First-principles data

Formula; Symmetry; System; Theory; Result
SrMnF6; R-3m; Cl substituting for F, 1 in 24; PBEsol; "total spin magnetic moment of the cell 12 Bohr magnetons; maximum local spin moment 2.477 Bohr magnetons"
Pd3PtTe6; Cm, no. 8; -; PET-OMat-S (machine-learned potential); average volume per atom 24.7 Å³ per atom